Simulation summary

self-consistent phonons (a learned potential corrected by r²SCAN+rVV10, on DFT's structure as the potential relaxed it when warm) run on silver zinc indium telluride (AgZnInTe₃) (space group Cm, No. 8) finished: SCPH stabilisation temperature with a machine-learned force field corrected to the r2SCAN level = 0.0 K, anharmonicity score at room temperature for classical nuclei from SCPH with an r²SCAN-corrected ML potential = 0.28, static frequency of the softest cell-doubling mode at room temperature (SCPH, r2SCAN-corrected potential) = 23 1/cm, lowest static optical phonon frequency at Γ (SCPH, r²SCAN-corrected potential, 300 K) = 29 1/cm, lowest optical ω_static(Γ), if polar (SCPH, 300 K, r2SCAN-corrected MLP) = 29 1/cm, lowest static phonon frequency in the supercell at room temperature (SCPH, r2SCAN-corrected potential) = 21 1/cm
self-consistent phonons (a learned potential corrected by r²SCAN, on DFT's structure as the potential relaxed it when warm) run on BaPb (space group Cmcm), temperature: 300 finished: SCPH stabilisation temperature with a machine-learned force field corrected to the r2SCAN level = 0.0 K, anharmonicity score at room temperature for classical nuclei from SCPH with an r²SCAN-corrected ML potential = 0.24